First-principles data

Formula	Symmetry	Case	Functional	Remark	Result
GdNi2	Fd-3m	Lu substituting for Gd, 1 in 8	r2SCAN meta-GGA	doubtful: it includes the strain energy of another functional's geometry	substitutional energy -0.36 eV
(10-11) Mn3Sn2 surface	R-3m, No. 166	4.5 Å thick layer	DFT (PBEsol)	not the ground state; doubtful: the cells may be in different spin or electronic states, so their differences needn't come from the stated change	surface formation energy 1.25 J/m²
Y2V2O7	Fd-3m, No. 227	indium at the vanadium position, substituted fraction x = 1/8	r2SCAN meta-GGA	-	substitutional energy 3.01 eV
Ba4PdP2	I-42d	Co substituting for Pd, 1 in 4	HSE06 hybrid DFT	doubtful: it includes the strain energy of another functional's geometry	substitutional energy 2.26 eV